According to TASK, H_i near the a-HfO2/1L-WS2 interface (0.4 Å on the monolayer WS2 side of interface 2, bonded to 1 oxygen at charge +1 but to 1 hafnium at charge -1) (remark: one site in one model; a metastable level in HSE06; the same calculation in HSE06 missed its lab check) has an ε(0/-1) − E_VBM (monolayer WS2) of 0.99 eV.